First-principles data

Formula & Symmetry & System & Method & Remark & Result \\
\hline
reaction HfCpCl3(g) + SiHCl3(g) + 5 H2(g) → HfSi(s) + 5/2 C2H4(g) + 6 HCl(g) & - & - & optB88-vdW//rev-vdW-DF2 & this method missed its lab check, putting depositions too far uphill & ΔE$_{el}$ for the reaction 6.46 eV; Gibbs reaction energy at 200 °C, all gases at 1 bar each 5.42 eV; Gibbs reaction energy at 300 °C, all gases at 1 bar each 5.13 eV; Gibbs reaction energy at 400 °C, all gases at 1 bar each 4.86 eV \\
free-standing (100) slab of polar orthorhombic (Pca21) Hf$_{0.5}$Zr$_{0.5}$O$_{2}$ with 6 cation layers & - & c-axis polarization, plane-by-plane Hf/Zr alternation, top and bottom each with 1 × (2 Cl in place of one O) per 26 Å² cell & r²SCAN+rVV10 & not checked against measurements & difference in vacuum energy level, positively poled face minus negatively poled face -0.55 eV \\
Al(111)/wz-Al$_{0.67}$Sc$_{0.33}$N(0001)/Al(111) heterostructure under short-circuit conditions & - & 8 cation planes thick, ordered alloy with zigzag chains of the rarer cation, fcc Al strained to fit the film, abrupt single-domain model, polarized from bottom to top, with one N vacancy in the layer of cation plane 3 from the bottom, one per 55 Å², neutral cell, planes counted from the interface that the polarization points away from & r²SCAN+rVV10 & not checked against measurements; an electrode reconstructed & out-of-plane polar displacement of cations relative to anions in cation layer 1 0.42 Å; out-of-plane polar displacement of cations relative to anions in cation layer 2 0.42 Å; out-of-plane polar displacement of cations relative to anions in cation layer 3 0.49 Å; out-of-plane polar displacement of cations relative to anions in cation layer 4 0.53 Å; out-of-plane polar displacement of cations relative to anions in cation layer 5 0.53 Å; out-of-plane polar displacement of cations relative to anions in cation layer 6 0.52 Å \\
short-circuited Mo(110)/Hf$_{0.5}$Zr$_{0.5}$O$_{2}$(001)/Mo(110) capacitor with a polar Pca2_1 film & - & 8 cation planes thick, ordered alloy, bcc Mo strained to fit the film, abrupt single-domain model, polarization counted from cubic fluorite, with Mo in place of all the outermost cations and 1 O added for each outermost cation at its top interface, at the top electrode & PBEsol with a finer k-mesh on r²SCAN+rVV10 geometries & the same calculation in r2SCAN+rVV10 missed its lab check; sensitive to spin; includes any change in the interface's bonding & change in the interfacial barrier E$_{C}$ − E$_{F}$ on ferroelectric switching (P away from minus toward the electrode) 0.33 eV \\
SiF$_{4}$* → SiF$_{3}$* + F* on Si-terminated tetragonal WSi$_{2}$(112) with 14.5 preadsorbed Si atoms/nm² & - & slab area 1.24 × 10⁻¹⁴ cm² per cell & rev-vdW-DF2 & this method missed its lab check on clean surfaces' barriers; an adsorbed state may be short-lived; the barrier may be far too high, as the path may not begin at the reactant's lowest pose; the search may have missed a lower arrangement of the layer; DFT didn't follow the whole path & E$_{a}$ from the adsorbed reactant 0.72 eV \\
Pt(111)/wz-AlN(0001)/Pt(111) heterostructure under short-circuit conditions & - & 8 cation planes thick, fcc Pt strained to fit the film, abrupt single-domain model, with 2/3 N added for each outermost cation at its top interface, polarized away from the top interface & PBEsol on r²SCAN+rVV10 geometries & not checked against measurements; an electrode reconstructed & out-of-plane electric field in the film (negative when opposite to the polarization) -1.8 MV/cm \\
Si$_{36}$O$_{75}$H$_{6}$ model of amorphous SiO$_{2}$ with a 1:6 OH-to-Si ratio & - & reaction Si-O + H2S → Si-SH + H-O of one molecule with one Si-O bond, attack at the Si of one SiO4 unit, 1.61 Å bond taken as typical, leaving O shared by 2 Si with a bridging angle of 156° & r²SCAN+rVV10 & this method missed its lab check on reaction energies; the glass is a bond-switching model & ΔG$_{r}$ (T = 25 °C, p$_{i}$ = 1 bar for every gas) 1.82 eV; ΔG$_{r}$ (T = 400 °C, p$_{i}$ = 1 bar for every gas) 2.41 eV; ΔG$_{r}$ (T = 900 °C, p$_{i}$ = 1 bar for every gas) 3.15 eV \\
Ge(100)-p(2×2) (clean, buckled dimers) & - & C atom (in C4H10N; bonded to 3 H and C; one of 2 alike) of the adsorbed product of the step SiH2(NEt2)2 → SiH2(NEt2)* + NEt2*, coverage = 0.78/nm2 & r²SCAN ΔSCF on r²SCAN+rVV10 geometries & not checked against measurements; the product may have lower forms & ΔE$_{B}$(C 1s) versus C bonded to 3 H and C in H2Si(NEt2)2 vapour -0.56 eV; initial-state part of the C 1s shift (relative to C bonded to 3 H and C in gaseous SiH2(NEt2)2) 0.73 eV; final-state (screening) part of the C 1s shift (relative to C bonded to 3 H and C in gaseous SiH2(NEt2)2) -1.29 eV \\
AlI2(iPr-amd) adsorbed on Al-terminated Ni$_{2}$Al$_{3}$(10-11) & - & iPr-amd: N,N'-diisopropylacetamidinate & r²SCAN+rVV10//rev-vdW-DF2 & the same calculation in rev-vdW-DF2 missed its lab check; some starts fell apart, so it may be short-lived & ΔE$_{ads}$ (negative for stable adsorption) -2.15 eV; formation energy w.r.t. Al(s) + CH$_{4}$(g) + NH$_{3}$(g) + HI(g) + H$_{2}$(g) 1.83 eV \\
monoclinic gallium oxide & - & complex formed by Fe substituting for Ga and Zn substituting for Ga ($\mathrm{Fe_{Ga}}$–$\mathrm{Zn_{Ga}}$), charge 0, spin 2, on the Ga site with 4 O at a mean 1.84 Å and the Ga site with 6 O at a mean 2.00 Å, about C1 symmetry, nucleus: O with 2 Ga at 1.85 to 1.86 Å and 1 Fe at 1.92 Å, 1.92 Å from the atom with the most spin & HSE06 & - & ¹⁷O A-tensor eigenvalue of smallest magnitude -10.5 MHz; principal component of A(¹⁷O) with the second-largest magnitude -13.6 MHz; largest-magnitude principal value of the ¹⁷O hyperfine tensor -16.4 MHz; core-polarization contribution to the ¹⁷O isotropic hyperfine coupling constant 2.17 MHz \\
Pd3Be & Cmcm & - & PBEsol & not checked against measurements & electron-phonon mass enhancement parameter λ 0.150; a-axis transport EPC constant 0.137; b-axis transport EPC constant 0.151; λ$_{tr}$,c 0.160; ω$_{log}$ 14.3 meV \\
a-In–Ga–Zn–O with cation ratio In:Ga:Zn = 4:2:3 & - & Zn atom (bonded to 4 O; 2.43 Å from the defect) at interstitial H (charge -1; as a hydroxyl; nearest metals Zn at 2.4 Å, In at 2.7 Å, In at 2.8 Å, In at 2.8 Å and Ga at 3.4 Å) & LAK on r²SCAN geometries & such values missed their lab check; a learned potential made the glass; it may ionize in a larger cell; metals trap two of the electrons, and in HSE06 such forms are almost never as stable as charge +1; includes a lasting rearrangement of the glass & C_Q(⁶⁷Zn) 24.0 MHz \\
low-density amorphous structure of InGaZnO$_{4}$ at 5.24 grams per cubic centimetre & - & O atom (bonded to 1 In, 1 Ga and 2 Zn; to 1 In, 1 Ga and 1 Zn without the defect; 3.69 Å from the defect) at interstitial H (charge +1; as a hydroxyl; nearest metals Ga at 2.4 Å, Ga at 2.6 Å, In at 2.8 Å, In at 3.1 Å and Zn at 3.3 Å) & LAK on r²SCAN geometries & such values missed their lab check; a learned potential made the glass; includes a lasting rearrangement of the glass & ¹⁷O NMR quadrupolar coupling parameter C_Q 2.95 MHz \\
conversion of SiF(SiH$_{3}$)$_{3}$ and HOCl to HCl and SiF(SiH$_{3}$)$_{2}$(OSiH$_{3}$) in an aqueous medium & - & 1 M undissociated species in pure water, implicit solvent only & DLPNO-CCSD(T)/CBS//B3LYP-D4 plus ωB97M-V/SMD solvation & checked against only a few measurements & reaction free energy at 25 °C -436.2 kJ mol⁻¹ \\
Ge vacancy near the SiO$_{2}$/Si$_{0.5}$Ge$_{0.5}$(001) interface (Si$_{0.5}$Ge$_{0.5}$ strained to Si) & - & z = 9.1 Å into Si$_{0.5}$Ge$_{0.5}$, with z = 0 at interface 2, site surrounded by 2 Ge and 2 Si nearest neighbours & TASK & one site in one model; one charge is only metastable; a nearby site is lower; a lower state of another sort isn't counted; not converged with the cell's size; the same calculation in HSE06 missed its lab check & -2/-3 CTL relative to the Si$_{0.5}$Ge$_{0.5}$ VBM 1.13 eV \\
a 3-atom Au cluster on Mo(110), with half a layer of O in threefold hollows (2×1) & - & lowest form found, unreacted with the surface & PBEsol & the same calculation in r2SCAN+rVV10 missed its lab check & average adatom–adatom binding energy per atom of the cluster, isolated-adatom reference (positive = attractive) 0.20 eV; detachment energy of one atom to an isolated adatom 0.37 eV; formation energy per atom with respect to bulk metal 0.29 eV; per-atom atomization energy of the supported cluster, to free atoms and the bare surface 3.45 eV \\